Computed values

r2SCAN+U run on PbFe3Ti4O12 (Im-3) finished: largest atomic moment = 3.43 μB, magnetisation = 0.00 T, lead of parallel spins over the best other order = -1 meV per magnetic atom
r²SCAN run on Rb3Gd5O9 (P3m1) finished: largest atomic moment = 6.87 μB, magnetisation = 0.00 T, lead of parallel spins over the best other order = -4 meV per magnetic atom
r2SCAN+U run on brownmillerite-type Sr2MnAlO5 finished: largest atomic moment = 3.28 μB, magnetisation = 0.00 T, lead of parallel spins over the best other order = -8.8 meV per magnetic atom
r2SCAN+rVV10 run on Cr2SeBr3 (Cc) finished: largest atomic moment = 3.47 μB, magnetisation = 0.00 T, lead of parallel spins over the best other order = -1.3 meV per magnetic atom